Calculated properties

BaCa3Sn2Bi2 (Fmmm) by DFT-r2SCAN => mass density 5.962 g/cc, mean nearest-neighbour distance 3.489 Å, unit cell dimension a 9.201 Å, unit-cell edge length b 10.49 Å, lattice parameter c 10.54 Å, mean Ca–neighbor distance (12 nearest neighbors) 3.568 Å
orthorhombic Si₃Ge₅ (Amm2) by DFT-r2SCAN => mass density 4.280 g/cc, mean nearest-neighbour distance 2.398 Å, unit cell dimension a 3.946 Å, unit-cell edge length b 7.887 Å, lattice parameter c 11.15 Å, average of the 4 shortest interatomic distances from the Si site 2.396 Å
cubic BaSrCaWO₆ (F4̄3m) by DFT-HSE06 => mass density 6.234 g/cc, mean nearest-neighbour distance 2.157 Å, unit cell dimension a 8.342 Å, average of the 6 shortest interatomic distances from the W site 1.914 Å
tetragonal Zr₂Tl (I4/mmm) by DFT-r2SCAN => mass density 9.296 g/cc, mean nearest-neighbour distance 3.097 Å, unit cell dimension a 3.627 Å, lattice parameter c 10.51 Å, average of the 9 shortest interatomic distances from the Zr site 3.150 Å
trigonal HfNi₂P₂ (P3̄m1) by DFT-r2SCAN => mass density 8.435 g/cc, mean nearest-neighbour distance 2.295 Å, unit cell dimension a 3.694 Å, lattice parameter c 5.960 Å, average of the 12 shortest interatomic distances from the Hf site 2.837 Å
NbCr2Si (Ama2) by DFT-PBEsol => mass density 7.253 g/cc, mean nearest-neighbour distance 2.386 Å, unit cell dimension a 4.688 Å, unit-cell edge length b 6.631 Å, lattice parameter c 6.628 Å, average of the 14 shortest interatomic distances from the Cr site 2.720 Å
monoclinic MgYCuAsP (Cm) by DFT-r2SCAN => mass density 4.739 g/cc, mean nearest-neighbour distance 2.540 Å, unit cell dimension a 15.43 Å, unit-cell edge length b 4.079 Å, lattice parameter c 7.076 Å, interaxial angle β in the conventional cell 117.2 deg
orthorhombic Sr₂Ni₄SiGe₃ (Amm2) by DFT-r2SCAN => mass density 6.206 g/cc, mean nearest-neighbour distance 2.494 Å, unit cell dimension a 5.848 Å, unit-cell edge length b 5.839 Å, lattice parameter c 10.28 Å, mean Si–neighbor distance (4 nearest neighbors) 2.271 Å
cubic PdCu₄Sn (F4̄3m) by DFT-r2SCAN => mass density 9.731 g/cc, mean nearest-neighbour distance 2.571 Å, unit cell dimension a 6.891 Å, average of the 16 shortest interatomic distances from the Sn site 2.889 Å
rhombohedral MgRhF₆ (R3̄) by DFT-r2SCAN => mass density 4.103 g/cc, mean nearest-neighbour distance 1.923 Å, lattice parameter c 13.55 Å, average of the 6 shortest interatomic distances from the Mg site 1.985 Å
tetragonal MnIr₂Al₃ (P4/mmm) by DFT-PBEsol => mass density 11.08 g/cc, mean nearest-neighbour distance 2.554 Å, unit cell dimension a 2.947 Å, lattice parameter c 8.974 Å, average of the 8 shortest interatomic distances from the Ir site 2.582 Å
orthorhombic Ni₉Fe₂Sn (Immm) by DFT-PBEsol => mass density 9.369 g/cc, mean nearest-neighbour distance 2.426 Å, unit cell dimension a 3.550 Å, unit-cell edge length b 7.097 Å, lattice parameter c 10.68 Å, mean Sn–neighbor distance (12 nearest neighbors) 2.580 Å
Cu2PdZn3 (P4/mmm) by DFT-r2SCAN => mass density 9.174 g/cc, mean nearest-neighbour distance 2.549 Å, unit cell dimension a 2.973 Å, lattice parameter c 8.797 Å, average of the 8 shortest interatomic distances from the Cu site 2.534 Å
TiSiO4 (Pmc21) by DFT-r2SCAN => mass density 2.912 g/cc, mean nearest-neighbour distance 1.734 Å, unit cell dimension a 3.632 Å, unit-cell edge length b 8.164 Å, lattice parameter c 5.383 Å, average of the 5 shortest interatomic distances from the Si site 1.731 Å
trigonal MoMn₂O₆ (P3̄1m) by DFT-r2SCAN => mass density 5.652 g/cc, mean nearest-neighbour distance 1.924 Å, unit cell dimension a 4.841 Å, lattice parameter c 4.369 Å, average of the 6 shortest interatomic distances from the Mo site 1.988 Å
tetragonal SrZn₂GeP (I4mm) by DFT-r2SCAN => mass density 5.136 g/cc, mean nearest-neighbour distance 2.639 Å, unit cell dimension a 3.866 Å, lattice parameter c 13.93 Å, average of the 4 shortest interatomic distances from the Zn site 2.525 Å
double perovskite Sr2AlTaO6 (Fm-3m), +2.4% uniaxial strain along [001] by DFT-HSE06 => mass density 6.686 g/cc, mean nearest-neighbour distance 2.088 Å, distance from aluminum to the closest atom in its first coordination shell 1.895 Å, longest Al–X distance (X = first-shell neighbor) 1.985 Å, mean transverse strain ε_trans -0.629 %
monoclinic Si₆GeCSn₄ (C2) by DFT-r2SCAN => mass density 4.436 g/cc, mean nearest-neighbour distance 2.304 Å, unit cell dimension a 5.651 Å, unit-cell edge length b 17.08 Å, lattice parameter c 5.649 Å, interaxial angle β in the conventional cell 90.30 deg
tetragonal Ag₂InGaTe₄ (I4̄) by DFT-r2SCAN => mass density 5.838 g/cc, mean nearest-neighbour distance 2.704 Å, unit cell dimension a 6.438 Å, lattice parameter c 12.50 Å, average of the 4 shortest interatomic distances from the Te site 2.762 Å
orthorhombic Be₂Cd₃SSe₄ (Imm2) by DFT-r2SCAN => mass density 5.090 g/cc, mean nearest-neighbour distance 2.348 Å, unit cell dimension a 3.969 Å, unit-cell edge length b 20.47 Å, lattice parameter c 5.648 Å, average of the 4 shortest interatomic distances from the Be site 2.293 Å
tetragonal NaHgSbSe₄ (I4̄) by DFT-r2SCAN => mass density 4.726 g/cc, mean nearest-neighbour distance 2.579 Å, unit cell dimension a 6.746 Å, lattice parameter c 10.21 Å, average of the 3 shortest interatomic distances from the Se site 2.685 Å
CsRbNaAlH6 (F-43m), -1% biaxial strain in the (001) plane by DFT-r2SCAN => mass density 3.062 g/cc, mean nearest-neighbour distance 2.083 Å, distance from aluminum to the closest atom in its first coordination shell 1.782 Å, longest Al–X distance (X = first-shell neighbor) 1.784 Å, strain component in the direction normal to (001) 0.892 %
MgSiF6 (Fm-3m) by DFT-r2SCAN => mass density 2.823 g/cc, mean nearest-neighbour distance 1.722 Å, unit cell dimension a 7.315 Å, average of the 6 shortest interatomic distances from the Mg site 1.971 Å
orthorhombic ZrGe (Cmcm) by DFT-r2SCAN => mass density 7.249 g/cc, mean nearest-neighbour distance 2.684 Å, unit cell dimension a 3.828 Å, unit-cell edge length b 10.14 Å, lattice parameter c 3.866 Å, average of the 9 shortest interatomic distances from the Ge site 2.794 Å